Computed values

Compound; Space group; System; Theory; Remark; Result
PtSrBaSi; #160; -; PBEsol; doubtful: two programs disagree under PBEsol; "unscreened plasma frequency along c 0.931 eV; out-of-plane (c-axis) ρλ product 126.8 10⁻¹⁶ Ω m²"
Al₂CuCo; #123; in the TiCuAl₂ lattice; r²SCAN; -; "unscreened plasma frequency along c 6.619 eV; directionally averaged resistivity–mean free path product 11.79 10⁻¹⁶ Ω m²; out-of-plane (c-axis) ρλ product 9.347 10⁻¹⁶ Ω m²"
Mg₃YCa₂; #123; -; r²SCAN; doubtful; unscreened plasma frequency along c 3.978 eV
AgZrBa; #129; -; PBEsol; doubtful; unscreened plasma frequency along c 1.491 eV